Computed values

According to r²SCAN, germanium(100) surface (P2_1) has a surface energy γ of 0.87 J m⁻². In experiments on Ge (Fd-3m), the surface energy is 1.06 J/m² ({111} implied).

At the r2SCAN+rVV10 level, the (001) surface plane of cesium manganese arsenide CsMnAs (P4/nmm) shows a surface energy γ of 0.15 J m⁻².

At the r²SCAN level, the (012) surface plane of VPd2 intermetallic (Pnma) shows a surface energy γ of 1.89 J m⁻².

At the r²SCAN level, the (121) surface plane of zirconium cobalt gallium silicide Zr3Co3GaSi2 (Pnma) shows a surface energy γ of 2.17 J m⁻².

According to r²SCAN, the (001) surface of BaCo8RuSi4 (I4/mcm) has a surface energy γ of 1.71 J m⁻².

At the r2SCAN+rVV10 level, ZrNbFe2Co2AlSn(001) surface (P-4m2) shows a surface energy γ of 2.11 J m⁻².

According to r²SCAN, the (211) surface plane of ruthenium osmium oxide RuOs2O6 (P4_2/mnm) has a surface energy γ of 1.82 J m⁻².

At the r2SCAN+U level, the (01-15) surface plane of manganese hafnium oxide MnHfO3 (R3c) (remark: may be polar) shows a surface energy γ of 1.62 J m⁻².

According to r²SCAN, the (011) surface plane of TaMnAl intermetallic (Imma) has a surface energy γ of 2.43 J m⁻².

According to r²SCAN, aluminium monoxycarbide(121) surface (Pna2_1) has a surface energy γ of 1.97 J m⁻².

At the r2SCAN+U level, rhombohedral ferric fluoride(01-12) surface (remark: may be polar) shows a surface energy γ of 1.34 J m⁻².

According to r²SCAN, the (100) surface of NiPd6Sb (P4/nmm) has a surface energy γ of 1.51 J m⁻².

At the r2SCAN+D4 level, the (100) surface plane of Li2HgCdBi2 intermetallic (P2_1/m) shows a surface energy γ of 0.29 J m⁻².

According to r²SCAN, the (201) surface plane of AuCd intermetallic (P2_13) has a surface energy γ of 0.74 J m⁻².

At the r²SCAN level, the (001) surface plane of Fe4Co3Ni intermetallic (P2/m) shows a surface energy γ of 2.01 J m⁻².

According to r²SCAN, the (103) surface plane of potassium silver sulfide K5AgS2 (I4/mcm) has a surface energy γ of 0.21 J m⁻².

At the PBEsol level, the (10-11) surface plane of titanium vanadium nitride Ti3V2N5 (P6_3/mmc) shows a surface energy γ of 2.12 J m⁻².

At the r²SCAN level, the (10-1) surface plane of barium vanadium oxide BaV3O8 (P2_1/m) shows a surface energy γ of 0.46 J m⁻².

According to r²SCAN, the (101) surface plane of cobalt palladium silicide CoPd5Si2 (Pmc2_1) has a surface energy γ of 1.56 J m⁻².

At the r²SCAN level, the (104) surface plane of yttrium iron cobalt germanide Y2Fe3CoGe4 (P-4m2) shows a surface energy γ of 1.33 J m⁻².

At the r²SCAN level, the (001) surface plane of barium bismuth telluride Ba4Bi2Te (I-42d) (remark: may be polar) shows a surface energy γ of 0.52 J m⁻².

At the r²SCAN level, the (11-20) surface plane of Ti3NbMn6Al2 intermetallic (P3m1) shows a surface energy γ of 2.09 J m⁻².

At the r²SCAN level, Li6Tc3N6HF2(0001) surface (P6_3/mcm) shows a surface energy γ of 1.22 J m⁻².

At the r²SCAN level, KBe5Al4B11O28(10-1) surface (P2) shows a surface energy γ of 1.43 J m⁻².